Simulation summary

At the transition-state theory on rev-vdW-DF2//r²SCAN+rVV10 level, the etch step (*O)2SiF2 + CF3(g) → (*O)SiF2(CF3) + *O• (CF3• breaking the Si-O back bond, from the Si side; once the site has reacted with 1 HF) on amorphous SiO2 with 4.1 F per nm² (at a site where one Si atom starts bonded to F at 1.56, F at 1.57, O at 1.60, O at 1.60 Å, 1.45 nm² cell) (remark: r2SCAN+rVV10 missed its lab check on barriers; one patch of a glass that a learned potential made; one site of one small amorphous model; semilocal DFT tends to lower or remove radicals' barriers; the surface is metastable, as it has a lower form) shows a log10 of the pseudo-first-order rate constant in s⁻¹ per free site, from the gas at 1 Torr and 25 °C of -34.8, a log10 of the pseudo-first-order rate constant in s⁻¹ per free site, from the gas at 1 Torr and 250 °C of -19.0, a log10 of the pseudo-first-order rate constant in s⁻¹ per free site, from the gas at 1 Torr and 600 °C of -10.4, a log10 of the kinetic constant in s⁻¹ for the adsorbed molecule passing over the barrier at 25 °C of -26.8 and a log10 of the kinetic constant in s⁻¹ for the adsorbed molecule passing over the barrier at 250 °C of -10.3.